DFT results

Compound	System	Theory	Remark	Result
first intermediate in the aqueous cleavage of the Si-Ge bond of SiH2(GeH3)-GeH3 (a cluster model of SiGe) by water	3 further explicit waters, in pure water, associative path; at this point: adduct	ωB97M-V/SMD//B3LYP-D4	-	Si-Ge WBO (bond to leaving group) 0.95; IAO charge on the central Si atom 0.62 e; leaving Ge atom charge (IAO) 0.16 e; Wiberg bond index (WBI) for the new Si-O bond 0.42
loss of one H atom from adsorbed BHF to the Ir(111) surface, leaving BF* and H*	-	optB88-vdW//rev-vdW-DF2	not checked against measurements	ΔE_rxn (species adsorbed separately) -1.29 eV
gas-phase reaction MoF6 + Si(CH3)(OSiH3)3 → Mo(CH3)F5 + SiF(OSiH3)3	second reactant: a molecular model of a methyl; surface modeled: a low-k organosilicate	ωB97X-D3(BJ)	-	activation entropy at 298 K and 1 bar relative to the separated reactants on the singlet surface -203.3 J/(mol K); zero-point energy of the singlet transition state relative to the separated reactants 6.4 kJ/mol
t-phase Hf0.5Zr0.5O2 (P42/nmc) with 6.25% Al (cation-site basis) and 1.56% compensating O vacancies (O-site basis)	coherent with the (111) plane of the polar phase at 0% biaxial strain, in its own most stable orientation, one SQS supercell (Hf15Zr15Al2O63)	r²SCAN	the same calculation in r2SCAN+rVV10 missed its lab check; the tetragonal cell is distorted, and is tetragonal only on average	energy relative to the polar orthorhombic Pca2_1 film 15.4 meV per formula unit
gas-phase DEA reaction AsH2Br + e⁻ → AsHBr⁻ + H	-	PBE0-D3(BJ)//ωB97X-D3(BJ)	not checked against measurements	thermochemical reaction threshold ΔE(0 K) 1.31 eV
InGaZnO4 quenched into the amorphous state at 270 K ps⁻¹	O atom (bonded to 3 In and 1 Ga; 2.82 Å from the defect) at an O vacancy (charge +2; the missing O was bonded to 1 In and 2 Zn; nearest metals Zn at 1.9 Å, Zn at 2.3 Å, In at 2.4 Å, Zn at 3.3 Å and In at 3.3 Å)	r²SCAN	not checked against measurements; a learned potential made the glass; without the cell's charged background, about 0.2 eV higher per unit of positive charge; with the core hole its sign may differ	initial-state O 1s binding energy relative to the average for oxygen in the defect-free film 0.13 eV; O 1s BE shift (initial state only, same atom, defective minus pristine) 0.30 eV
surface reaction Ta(CH3)I4* + H* → TaI4* + CH4* on the Al-terminated Al3Ta(110) surface	-	RPBE//rev-vdW-DF2	-	reaction barrier referenced to the separately adsorbed reactants 0.68 eV
formation of surface-bound cyclopentadiene (C5H6) and H from adsorbed cyclo[CH2CH2CHCHCH] on the Si termination of CoSi2(111)	-	optB88-vdW//rev-vdW-DF2	not checked against measurements	ΔE_rxn (species adsorbed separately) 0.17 eV